Computed values

According to r2SCAN ΔSCF on r2SCAN+rVV10 geometries, a surface Mo atom (bonded to 2 O and 10 Mo, and to C of the adsorbate; 1.2 Å below the adsorbate-free surface's top heavy atom; one of 2 alike) beside reacted Mo(CO)6 (split into C5MoO5 (on Mo and O) and CO (on Mo)) on Mo(110), with half a layer of O in threefold hollows (2×1) (coverage 0.89 per nm²) (remark: its lab check passed, but had no case like this; other products may be lower) has a Mo 3d5/2 binding energy (referenced to the Fermi level, calibrated to one measured line) of 228.19 eV, a molybdenum 3d5/2 core-electron binding energy shift (ΔCEBE) from the same level in the substrate of 0.29 eV, an initial-state term of ΔEB(Mo 3d5/2) relative to the substrate line of 0.33 eV and a final-state component of the Mo 3d5/2 CLS (referenced to the substrate line) of -0.04 eV.